Calculated properties

According to r²SCAN, a film, in (010) orientation, of Ir2Ta (~12 Å thick, outermost Ir replaced by Co) (remark: doubtful) has a WF of 4.34 eV.

At the optB88-vdW level, Zn2AuZr (1 1 0) (Fm-3m) (film thickness 4.5 Å) shows a WF of 4.29 eV.

According to r²SCAN, GaCo2Nb2Sb (1 1 0) (I-42d) (film thickness 4.1 Å) has a WF of 4.19 eV.

According to PBEsol, ZnAg4Ca5 (1 0 1) (P4/mmm) (film thickness 3.6 Å) has a WF of 3.14 eV.

At the HSE06 level, Al4CuNi5 (1 0 1) (P4/mmm) (film thickness 11.3 Å) shows a WF of 4.24 eV.

According to PBEsol, Zn3Pt2Rh (1 1 0) (P4/mmm) (film thickness 10.7 Å) has a WF of 5.06 eV.

According to LDA, AlRu2Ta3 (1 1 0) (P4/mmm) (film thickness 6.3 Å) has a WF of 4.72 eV.

At the PBEsol level, In8Sr (1 0 0) (I4/mmm) (film thickness 9.8 Å) (remark: doubtful: the cells may differ in a second way, such as a distortion that only some of them made, so their differences needn't come from the stated change) shows a WF of 3.95 eV.

According to r²SCAN, a (101) film of HfTiSi (about 10 Å thick (on the ordered crystal's own axes), with Ta for the outermost Ti) has a WF of 3.45 eV.

According to r2SCAN+D3(BJ)-ATM+SOC, MoW4Nb3 (1 1 0) (P4mm) (film thickness 11.2 Å) has a WF of 4.64 eV.

At the LDA level, a film, in (010) orientation, of Pb2FeLiO6 (thickness ≈ 8 Å, indices referred to the ordered cell, Zr substituted for the outermost Pb) shows a WF of 5.28 eV.

At the r²SCAN level, the (010) surface of La2InGe (Amm2) (4.6 Å film) shows a WF of 3.01 eV.